First-principles data

At the DFT (PBE) level, WSiGe (Pmmn) shows a unit-cell parameter a of 3.280 Å, a b of 8.072 Å, a unit-cell parameter c of 6.593 Å, a crystal density of 10.83 g cm⁻³, an average nearest-neighbour interatomic distance of 2.642 Å and a shortest nearest-neighbor distance of 2.616 Å.
According to DFT (PBE), molybdenum incorporated on the tungsten sublattice (MoW) in hexagonal WC (25% Mo substitution) has a unit-cell parameter a of 2.919 Å, a unit-cell parameter c of 2.841 Å, a ⟨d_NN⟩ (dopant site, 6-fold coordination) of 2.206 Å and a volume change per atom of -0.300 %.
At the DFT (PBE) level, nitrogen incorporated on the oxygen sublattice (NO) (site 4 of 4) in BaSrTi2O6 (Cm) (4.17% N substitution) shows a unit-cell parameter a of 5.696 Å, a b of 5.675 Å, a unit-cell parameter c of 7.973 Å, a mean distance between the dopant and the closest atom of 2.017 Å and a volume change per atom of 0.434 %.
According to DFT (PBEsol), oxygen incorporated on the fluorine sublattice (OF) in CdF2 (I4/mmm) (biaxial ε_∥ = -1.2% on (001), 4.17% O) has a unit-cell parameter a of 3.761 Å, a unit-cell parameter c of 5.447 Å, a ⟨d_NN⟩ (dopant site, 4-fold coordination) of 2.296 Å and a volume change per atom of 0.211 %.
According to PBE+D3(BJ), antimony incorporated on the sulfur sublattice (SbS) (site 6 of 7) in NbMo3S7Se (P3m1) (1/21 substitution) has a unit-cell parameter a of 3.181 Å, a unit-cell parameter c of 24.72 Å, a ⟨d_NN⟩ (dopant site, 3-fold coordination) of 2.940 Å and a volume change per atom of 1.053 %.
At the r2SCAN meta-GGA level, Rh3Pb2S2 (R-3m) shows a unit-cell parameter a of 5.755 Å and a unit-cell parameter c of 13.96 Å. Measurements on Rh3Pb2S2 (R-3m) find a = 5.702 Å (rhombohedral).
At the DFT (PBE) level, InGa2N3 (Imm2) shows a unit-cell parameter a of 3.319 Å, a b of 10.00 Å, a unit-cell parameter c of 4.727 Å, a crystal density of 6.271 g cm⁻³, an average nearest-neighbour interatomic distance of 1.999 Å and a shortest nearest-neighbor distance of 1.964 Å.
According to DFT (PBEsol), a thin film exposing the (111) face of Sc3In (thickness: approx. 8 Å) has a unit-cell parameter a of 6.300 Å, an average nearest-neighbour interatomic distance of 3.116 Å and a thickness between the outermost atoms of 5.228 Å.
At the rVV10 level, TiFeI6 (R3) shows a unit-cell parameter a of 6.996 Å, a unit-cell parameter c of 19.68 Å, a crystal density of 5.168 g cm⁻³, an average nearest-neighbour interatomic distance of 2.790 Å and an average layer-to-layer distance of 6.559 Å.
At the DFT (PBEsol) level, tin incorporated on the aluminum sublattice (SnAl) (site 3 of 3) in ordered AlP0.2As0.8 (I-4m2) (1/25 substitution) shows a unit-cell parameter a of 3.996 Å, a unit-cell parameter c of 28.20 Å, a ⟨d_NN⟩ (dopant site, 4-fold coordination) of 2.603 Å and a volume change per atom of 0.492 %.
According to DFT (PBEsol), arsenic incorporated on the selenium sublattice (AsSe) (site 1 of 2) in ordered CdS0.6Se0.4 (Cm) (1/6 substitution) has a unit-cell parameter a of 7.216 Å, a b of 4.169 Å, a unit-cell parameter c of 17.37 Å, a ⟨d_NN⟩ (dopant site, 4-fold coordination) of 2.564 Å and a volume change per atom of -0.163 %.
At the rev-vdW-DF2 level, YGe2InTe5 (P3m1) shows a unit-cell parameter a of 4.276 Å and a unit-cell parameter c of 17.13 Å.
According to DFT (PBE), Ag6InSn (P4/mmm) has a unit-cell parameter a of 4.263 Å and a unit-cell parameter c of 8.447 Å.
According to rev-vdW-DF2, CaCl2 (R-3m) has a unit-cell parameter a of 4.103 Å, a unit-cell parameter c of 16.88 Å, a crystal density of 2.246 g cm⁻³, an average nearest-neighbour interatomic distance of 2.746 Å and an average layer-to-layer distance of 5.628 Å. Experimentally, CaCl2 (Pnnm) has a density of 2.16 g/cm³ (298 K).
According to DFT (PBEsol), indium incorporated on the tin sublattice (InSn) in Ti2Sn (P63/mmc) (25% In substitution) has a unit-cell parameter a of 4.691 Å, a unit-cell parameter c of 5.574 Å, a ⟨d_NN⟩ (dopant site, 11-fold coordination) of 2.917 Å and a volume change per atom of 0.153 %.
At the r2SCAN meta-GGA level, P substituting for O (site 3 of 3) in Ba3Zr2O7 (I4/mmm) (1 in 14) shows a unit-cell parameter a of 4.214 Å, a unit-cell parameter c of 22.92 Å, a mean distance between the dopant and the closest atom of 2.680 Å and a volume change per atom of 5.361 %.